Simulation summary

| crystal | case | theory | remark | ¹⁴N nuclear quadrupole coupling constant [MHz] |
|---|---|---|---|---|
| wurtzite aluminum nitride | tungsten substituting for aluminum, charge -1, spin 2, about Cs symmetry, nucleus: N with 3 Al at 1.83 to 1.86 Å and 1 W at 2.16 Å, 2.16 Å from the atom with the most spin, mean of 2 alike | DD-PBE0 on HSE06 geometries | sensitive to the k-mesh; the sign means little, as η is near 1 | -0.35 |